glassy InGaZnO₄, O atom (neighbours In at 2.07 Å (which has 5 O), In at 2.14 Å (6 O), In at 2.17 Å (6 O)), defect-free, melt-quenched sample 8, broadened by 1 eV, energy scale aligned to the experimental peak of ZnO by r²SCAN with half a core hole (remark: not checked against measurements; a learned potential made the glass) -> X-ray absorption cross-section σ at O K-edge peak 1 of 2 1.05 Mb, O K-edge absorption cross section at the 2nd of 2 peaks 0.94 Mb
pseudomorphic Ta on Pd(110) by RPBE (remark: the same calculation in r2SCAN+rVV10 missed its lab check on wetting; the program warned about an electronic state; the slab's magnetism may be an artefact) -> energy cost per film atom of growing monolayer 1 from strain-free bulk metal (negative when wetting is favoured) 0.16 eV, energy cost per atom of growing monolayer 2 from strain-free bulk metal 0.18 eV, energy cost per atom of growing monolayer 3 from strain-free bulk metal 0.00 eV, excess surface energy of the monolayer-covered substrate over the bare substrate, bulk-metal reference 0.22 J/m^2, binding energy per atom of the first monolayer relative to free atoms (positive = bound) 7.32 eV, ΔE_bury per atom (first ML beneath one substrate layer) -1.33 eV
initially bare Ru(0001), after adsorbing 4.0 N per nm², removal of one surface atom as Ru(g), 0.76 nm² cell by RPBE//r²SCAN+rVV10 (remark: not checked against measurements; an upper bound) -> energy required for removal at the least strongly held site found, any ligands being taken from the surface 7.86 eV
substitutional O on one Al site 5.7 Å below the Al-terminated NiAl(100) surface, off-site relaxation of O by BEEF-vdW on rescaled rev-vdW-DF2 geometries (remark: the same calculation in rev-vdW-DF2 missed its lab check on pure metals; the clean slab may be magnetic) -> substitution energy of O for Al (O referenced to gas-phase H₂O minus H₂, Al to solid Al) 3.78 eV